DFT results

In4N2PAs (space group P3m1) by DFT (PBEsol) (remark: without LO-TO splitting) => top optical phonon 508 cm-1
InAl3Ga2N6 (space group Cm), +1.5% biaxial strain in the (001) plane by PET-OMAD-S+D3(BJ) (machine-learned potential) => energy relative to the unstrained cell 6.161 meV/atom, mean in-plane stress, positive in tension 5.676 GPa